In(101) on ZrO2(001) (tetragonal zirconia structure) by r2SCAN+rVV10 (remark: this method failed a lab check: a work of adhesion's change between two substrates) => W_sep 0.50 J/m^2, work of adhesion (lesser of the work of separation and twice the metal surface energy) 0.50 J/m^2, Young–Dupré contact angle 92 °